Simulation summary

| Crystal | Space group | Theory | Result |
|---|---|---|---|
| Pt4Au2Si7 | C2/m, monoclinic | r²SCAN | reflectance at a wavelength of 450 nm 49 %; reflectance at a wavelength of 550 nm 49 %; reflectance at a wavelength of 633 nm 53 %; reflectance at a wavelength of 650 nm 53 % |
| BaNiGa2 | R-3m, rhombohedral | r²SCAN | elastic constant C11 127 GPa; elastic constant C12 46.4 GPa; elastic constant C13 23.7 GPa; elastic constant C33 104 GPa; elastic constant C44 20.1 GPa; elastic constant C14 8.6 GPa |
| BaPuCl6 | R-3, rhombohedral | r2SCAN+rVV10 shifted to the HSE06 gap | zero-frequency electronic refractive index 1.77; optical dielectric constant 3.13; optical constant n at 589 nm 1.81; long-wavelength birefringence 0.028; birefringence at 589 nm 0.037; Vd 22 |
| cubic tin tungstate | - | r²SCAN | electron density-of-states effective mass 21 m_0; effective density of states for electrons at room temperature 2.4e+21 per cm³; energy separation to the next conduction band 0.00 eV; mh* 4.8 m_0; mh* (DOS) 12 m_0; effective density of states for holes at room temperature 1.1e+21 per cm³ |